IrCoPtAl(110) surface (space group P4mm), 7.8 Å film
functional: DFT-LDA
E<sub>vac</sub> − E<sub>F</sub>: 4.99 eV

B2 ScPt (space group Pm-3m), (110) surface, 11.5 Å film
functional: r2SCAN meta-GGA
E<sub>vac</sub> − E<sub>F</sub>: 3.61 eV